First-principles data

compound & symmetry & theory & calculated band gap [eV] \\
\hline
As$_4$Ge$_2$K$_3$Rb & Cm & vdW-DF2 & 0.43 \\
YMg$_{2}$ & #191 & DFT-HSE06 & 0.00 \\